Computed values

Formula	Case	Theory	Remark	Result
gaseous CrOCl2	name: dichlorooxochromium	ωB97M-V//ωB97X-D3(BJ)	-	Cr 3d share of the extra electron's orbital in the relaxed anion 47 %; O 2p share of the extra electron's orbital in the relaxed anion 42 %; Cl 3p share of the extra electron's orbital in the relaxed anion 4 %; share of the extra electron's orbital in the relaxed anion that lies outside the free atoms' occupied shells 6 %; root-mean-square radius of the extra electron's orbital in the relaxed anion 1.3 Å
gaseous Cr(acac)3	name: tris(acetylacetonato)chromium	ωB97M-V//ωB97X-D3(BJ)	a ground state's spin is unsure	Cr 3d share of the extra electron's orbital in the relaxed anion 72 %; O 2p share of the extra electron's orbital in the relaxed anion 16 %; C 2p share of the extra electron's orbital in the relaxed anion 4 %; root-mean-square radius of the extra electron's orbital in the relaxed anion 1.5 Å
gaseous CrOCl3	name: trichlorooxochromium	ωB97M-V//ωB97X-D3(BJ)	-	Cr 3d share of the extra electron's orbital in the relaxed anion 59 %; Cl 3p share of the extra electron's orbital in the relaxed anion 29 %; O 2p share of the extra electron's orbital in the relaxed anion 8 %; share of the extra electron's orbital in the relaxed anion that lies outside the free atoms' occupied shells 4 %; root-mean-square radius of the extra electron's orbital in the relaxed anion 1.5 Å
gaseous CrMe2	name: dimethylchromium	ωB97M-V//ωB97X-D3(BJ)	-	Cr 3d share of the extra electron's orbital in the relaxed anion 54 %; Cr 4s share of the extra electron's orbital in the relaxed anion 42 %; root-mean-square radius of the extra electron's orbital in the relaxed anion 1.7 Å
gaseous CrH2	name: chromium dihydride	ωB97M-V//ωB97X-D3(BJ)	-	Cr 3d share of the extra electron's orbital in the relaxed anion 60 %; Cr 4s share of the extra electron's orbital in the relaxed anion 39 %; root-mean-square radius of the extra electron's orbital in the relaxed anion 1.6 Å
gaseous CrO2Cl(NH2)	name: amidochlorodioxochromium	ωB97M-V//ωB97X-D3(BJ)	-	Cr 3d share of the extra electron's orbital in the relaxed anion 64 %; O 2p share of the extra electron's orbital in the relaxed anion 19 %; Cl 3p share of the extra electron's orbital in the relaxed anion 8 %; share of the extra electron's orbital in the relaxed anion that lies outside the free atoms' occupied shells 5 %; root-mean-square radius of the extra electron's orbital in the relaxed anion 1.3 Å